Calculated properties

hybrid DFT (HSE06) gives CdCu2GeTe4 (Fmm2) a theoretical electronic band gap of 0.68 eV. hybrid DFT (HSE06) gives InPd3Ag3Sb (Imm2) (-1.2% biaxial strain in the (010) plane) a theoretical electronic band gap of 0.00 eV. HSEsol gives Ir2SrSi2 (I4/mmm) (+3% uniaxial strain along [100]) a theoretical electronic band gap of 0.00 eV. DFT (PBEsol) gives SrFe2Se6 (P-31m) a theoretical electronic band gap of 0.00 eV. DFT (r2SCAN) predicts that Al5Cu3NiRh (P4mm) (+1% biaxial strain in the (100) plane) has a theoretical electronic band gap of 0.00 eV. hybrid DFT (HSE06) predicts that W8Re (I4/mmm) (on the lattice of Nb8Re) has a theoretical electronic band gap of 0.00 eV. DFT (PBEsol) gives Ag2Rb5KBr4 (C2/m) (-1.5% uniaxial strain along [100]) a theoretical electronic band gap of 1.95 eV. rev-vdW-DF2 predicts that SrGe2P2 (R-3m) (+1.5% uniaxial strain along [0001]) has a theoretical electronic band gap of 0.00 eV. optB88-vdW gives Ga2Ru3V3 (R3m) a theoretical electronic band gap of 0.00 eV. mBEEF predicts that Ta3Nb4Fe (P4/mmm) (spins alternating (110) planes) has a theoretical electronic band gap of 0.00 eV. DD-RSH-CAM gives alpha-CF4 (C2/c) a theoretical electronic band gap of 17.98 eV. hybrid DFT (HSE06) gives Ag3PSe4 (Pmn21) (+1.5% biaxial strain in the (001) plane) (remark: doubtful: this method may have relaxed the cell to another structure than the given one) a theoretical electronic band gap of 1.35 eV. hybrid DFT (HSE06) predicts that CuV5 (P4/mmm) has a theoretical electronic band gap of 0.00 eV. B1WC predicts that TeSeO4 (Pmmn) has a theoretical electronic band gap of 3.34 eV. DFT (LDA) gives Ir3Cr (P63/mmc) (+1.5% uniaxial strain along [0001]) a theoretical electronic band gap of 0.00 eV. hybrid DFT (HSE06) predicts that Mo2As3 (C2/m) (+1% uniaxial strain along [001]) has a theoretical electronic band gap of 0.00 eV.